Simulation summary

[vdW-DF-cx] yttrium cobalt telluride (Y3CoTe) (P2_1/m, no. 11) (remark: doubtful: it includes the strain energy of another functional's geometry): formation energy from the elements = -0.69 eV per atom
[MACE-MPA-0 (machine-learned potential)] delta-Pd2Al3: formation energy from the elements = -0.75 eV per atom
[DFT (PBEsol)] Ta2Co6B (Fm-3m): formation energy from the elements = -0.37 eV per atom
[vdW-DF3-opt1] palladium platinum sulfide (PdPtS4) (Fdd2, no. 43) (remark: doubtful: it includes the strain energy of another functional's geometry): formation energy from the elements = -0.32 eV per atom
[rev-vdW-DF2] Zr-Co-Sn compound Zr2Co2Sn (Cmmm, no. 65) (remark: doubtful: it includes the strain energy of another functional's geometry): formation energy from the elements = -0.47 eV per atom
[DFT (PBEsol)] ordered Hf0.25Zr0.75TaNb (Cm, no. 8): formation energy from the elements = 0.07 eV per atom
[PET-OMat-S+D3(BJ) (machine-learned potential)] MgZnHg4Se6 (Cm): formation energy from the elements = -0.40 eV per atom
[DFT (LDA)] strontium magnesium indium germanide (SrMg2InGe) (I4mm, no. 107) (remark: doubtful: it includes the strain energy of another functional's geometry): formation energy from the elements = -0.44 eV per atom
[MACE-MPA-0+D3(BJ) (machine-learned potential)] AsSeCl (P2_1/m, no. 11): formation energy from the elements = -0.46 eV per atom
[rMS-RPBEl] Fe2PtAu (P4/mmm) (remark: doubtful: it includes the strain energy of another functional's geometry): formation energy from the elements = -0.15 eV per atom
[DFT (r2SCAN)] Y-Sc-Al compound YSc2Al6 (P6/mmm, no. 191): formation energy from the elements = -0.51 eV per atom
[SevenNet-0+D3(BJ) (machine-learned potential)] Ti-Ni-Pt-Bi compound Ti3NiPt3Bi4 (Cm, no. 8): formation energy from the elements = -0.43 eV per atom